1. Ni₂W(CN)₈ in No. 140, holes: r2SCAN+SOC (remark: The undoped crystal's own electrons and holes change the coefficient by 10 μV/K or more up to 10¹⁸ per cm³ at 900 K, and the second set's often at heavier doping and lower temperature too. Those values hang on the gap, and on giving electrons and holes the same relaxation time. r2SCAN usually makes a gap too narrow) Seebeck coefficient at 300 K (doping 1e+21 per cm³) 37 μV/K
2. Ni₂In₃ in No. 164, neutral In vacancy (V_In), Wyckoff 2d, x = 1/3, y = 2/3, z = 0.65, indium-rich growth: DFT-r2SCAN unrelaxed formation energy 2.37 eV
3. SiO₂/Si(001) stack, graded model: r2SCAN with HSE06 band edges (remark: the glass was annealed by switching bonds; this method missed its lab check) hole barrier 3.53 eV, photoemission threshold 3.64 eV
4. C₉H₁₄GdN₃O₁₀ in No. 2: r2SCAN+SOC orbital moments (spins along [1 −0.02 −0.05], Gd) 0.013 μB, orbital moments (spins along [−0.58 1 0.76], Gd) 0.014 μB
5. LiMgHgF₆ in No. 15: r2SCAN shifted to the HSE06 gap refractive index at 589 nm 0.80
6. LaOsRhB₂ in No. 22, 189Os Mössbauer effect: DFT-r2SCAN quadrupole coupling (Os) 25.04 mm/s, field gradient Vzz (Os) 35.2 ×10²¹ V/m², field gradient's asymmetry (Os) 0.12
7. Sc₂IrAu in No. 123: DFT-r2SCAN quadrupole coupling size (Ir) 21.5 MHz, highest NQR line (Ir) 11.0 MHz, field gradient Vzz (Au) 1.36 ×10²¹ V/m², field gradient's asymmetry (Au) 0.05, quadrupole coupling size (Au) 18.0 MHz, highest NQR line (Au) 9.01 MHz
8. Sr₅Ti₂N₆ in No. 15, native Ti interstitial (Tiᵢ), at the defect's most favorable μ limit: r2SCAN with HSE06 band edges (remark: further charges may be stable) formation energy with Fermi level at valence band top (charge +4) -3.24 eV, formation energy with Fermi level at valence band top (charge +3) -1.64 eV, formation energy with Fermi level at valence band top (charge +2) 0.21 eV
9. Eu₅Bi₃ in No. 193: r2SCAN+U Curie Weiss temperature 98 K
10. Mg₂IrSn in No. 194: DFT-r2SCAN field gradient Vzz (Ir) -5.75 ×10²¹ V/m², field gradient's asymmetry (Ir) 0.00
11. amorphous Sb34Se37S29: r2SCAN with HSE06's shift computed Tauc gap 1.629 eV, refractive index at 1550 nm 2.871
12. Ba2SrWO6 in C2/m, O vacancy, site 8j at 0.04 0.27 0.32: DD-RSH-CAM (remark: further charges may be stable) transition level below conduction band (+1/0) 0.89 eV
13. Au(001) on BaO-ended BaTiO3(001) (cubic perovskite structure): r2SCAN+rVV10 spacing 3.08 Å
14. HoOs₂Si₂ in No. 139: DFT-r2SCAN field gradient Vzz (Os) 17.9 ×10²¹ V/m², field gradient's asymmetry (Os) 0.00, quadrupole coupling size (Os) 373 MHz, highest NQR line (Os) 186 MHz
15. Ca4AsNSe in I4mm: HSE06+SOC undoped Seebeck coefficient (c, 900 K) 58 μV/K
16. Cr2MnAuN in Pmm2, 197Au Mössbauer spectrum: DFT-r2SCAN quadrupole splitting (Au) 0.65 mm/s, field gradient Vzz (Au) 5.34 ×10²¹ V/m², field gradient's asymmetry (Au) 0.98
17. La₂GeSi in No. 12: DFT-r2SCAN magnetic moment 0.00 μB/atom
18. YWN3 in P21/m, Mn on W's site: r2SCAN with HSE06 band edges (remark: further charges may be stable) classical barrier to nonradiative capture (electron capture at charge 0) 0.15 eV
19. CaGdCuSe₂S in No. 63: r2SCAN+SOC magnetic anisotropy constant 0.018 MJ/m³, magnetic anisotropy energy 0.015 meV per magnetic atom
20. Ba₄PS₂ in No. 63: r2SCAN+rVV10 formation energy -1.79 eV/atom
21. ScHfFeIr in No. 216: DFT-r2SCAN Curie Weiss temperature 1.8 K
22. Be₂SnGeAs₄ in No. 82: DFT-r2SCAN rms displacement along one axis at 0 K (Be) 0.068 Å, rms displacement along one axis at 0 K (Sn) 0.036 Å, rms displacement along one axis at 0 K (Ge) 0.040 Å, rms displacement along one axis at 0 K (As) 0.040 Å
23. AuZn₆Ga₁₂ in No. 148, 197Au Mössbauer effect: DFT-r2SCAN quadrupole splitting (Au) 2.70 mm/s, field gradient Vzz (Au) 25.5 ×10²¹ V/m², field gradient's asymmetry (Au) 0.00
24. NiPt₃Cu₂ in No. 123: r2SCAN+SOC magnetic anisotropy constant -4.69 MJ/m³, magnetic anisotropy energy -2.3 meV per magnetic atom